Calculated properties

GGA-PBEsol predicts that HfZrB4 [P6/mmm] (superlattice with 1/1 periodicity) has a bulk modulus B of 256 GPa.
SevenNet-0 (machine-learned potential) predicts that Sr2CaMgPb2 [P21/c] (superlattice with 2/2 periodicity) has a bulk modulus B of 29 GPa.
r²SCAN predicts that AlGaN2 [R3m] (superlattice with 2/2 periodicity) has a bulk modulus B of 205 GPa.
PET-OMat-S+D3(BJ) (machine-learned potential) gives AgCuAlGaSe2Te2 [P2] (2 + 2 superlattice) a bulk modulus B of 56 GPa.